* ZnMoNb2 (space group P4/mmm, no. 123): DFT (PBEsol) density of states within about 0.2 eV of the Fermi level 0.510 states/eV per atom, shear modulus (Hill average) 78.82 GPa, Young's modulus (Hill average) 207.7 GPa, elastic constant C11 307.2 GPa, elastic constant C12 143.4 GPa, elastic constant C13 142.9 GPa
* NbNaS3 (space group Amm2, no. 38): DFT (PBEsol) (remark: without LO-TO splitting) highest zone-center phonon 419 cm⁻¹
* SnSi7 (space group Pm, no. 6): B1WC (remark: doubtful) calculated smallest direct gap 0.723 eV
* NbLiTeO6 (space group R3, no. 146): DFT (r2SCAN) volume 11.3 Å³ per atom
* AgPt4La (space group P-6m2, no. 187): DFT (r2SCAN) density of states within about 0.2 eV of the Fermi level 0.602 states/eV per atom, Drude plasma energy (mean over directions) 3.400 eV, Drude plasma energy (in the basal plane) 3.287 eV, Drude plasma energy (along c) 3.614 eV, resistivity times mean free path, ρλ (mean over directions) 18.70 10⁻¹⁶ Ω m², resistivity times mean free path, ρλ (in the basal plane) 19.95 10⁻¹⁶ Ω m²
* TlIrNbLi (space group F-43m, no. 216): HSEsol calculated band gap 1.32 eV
* CuZn2GaTe4 (space group I-42m), on the lattice of CuCd2GaTe4: optB88-vdW calculated smallest direct gap 0.169 eV
* PbSn2ZnS4 (space group Cm), -1.5% biaxial strain in the (100) plane: hybrid DFT (HSE06) volume 25.4 Å³ per atom
* LiLaSe2 (space group P-3m1): GW (G₀W₀@HSE06) calculated smallest direct gap 3.271 eV
* Ru4Ca2Sr2SiGe3 (space group I4mm, no. 107), (001) biaxial strain, ε∥ = +2.4%, ε⊥ = 0: DFT (PBEsol) calculated band gap 0.00 eV
* Br2ICl (space group C2/m, no. 12), (001) in-plane biaxial strain of -1.5%: TPSSh calculated smallest direct gap 2.097 eV
* Tl2SrSb2 (space group R-3m, no. 166): DFT-LDA (remark: doubtful: it includes the strain energy of another functional's geometry) formation energy -0.32 eV per atom
* Li2BaCaP2 (space group P-3m1): DFT-LDA (remark: without LO-TO splitting) highest zone-center phonon 427 cm⁻¹
* Rb2CdGeSe4 (space group I-42m): DFT (r2SCAN) density 4.660 g/cm³, mean distance to the nearest neighbour 2.694 Å, lattice constant a 8.322 Å, lattice constant c 6.913 Å, mean distance from the Rb site to its 14 nearest neighbours 3.732 Å
* MoHf4 (space group I4/m, no. 87): DFT (r2SCAN) bulk modulus 113 GPa
* CuMnSrP2 (space group I-4m2, no. 119): DFT (r2SCAN) (remark: not the ground state; doubtful) elastic constant C44 24.23 GPa, Poisson's ratio (Hill average) 0.289, longitudinal speed of sound in a polycrystal 4.793 km/s, transverse speed of sound in a polycrystal 2.612 km/s, elastic Debye temperature 326.2 K
* Zn6Ru2CdCa3 (space group R3m, no. 160): DFT (PBEsol) formation energy -0.21 eV per atom
* kesterite CdCu2GeS4: MS0 electron effective mass 0.14 electron masses
* PtSn2HfS8 (space group C2/m, no. 12), (100) in-plane biaxial strain of -1.5%: hybrid DFT (HSE06) lattice constant a 12.53 Å, lattice constant b 7.274 Å, lattice constant c 7.018 Å, density 5.373 g/cm³, mean distance to the nearest neighbour 2.457 Å, shortest distance from Sn to its first shell of neighbours 2.536 Å
* Ca2BaP2 (space group P-3m1, no. 164), uniaxial strain ε = -1.5% along [11-20]: DFT (r2SCAN) (remark: without LO-TO splitting) highest zone-center phonon 252 cm⁻¹
* B3As2Sb (space group Imm2, no. 44), uniaxial strain ε = -1.5% along [010]: DFT (PBEsol) volume 14.8 Å³ per atom
* Zn2ZrSc (space group Fm-3m, no. 225): DFT (r2SCAN) formation energy -0.34 eV per atom
* AlY2Si3 (space group Imm2, no. 44): DFT (r2SCAN) density 4.034 g/cm³, mean distance to the nearest neighbour 2.563 Å, lattice constant a 4.107 Å, lattice constant b 4.146 Å, lattice constant c 13.97 Å, mean distance from the Y site to its 12 nearest neighbours 3.132 Å
* YCu4Zn2 (space group I4/mmm): r2SCAN+rVV10 volume 14.2 Å³ per atom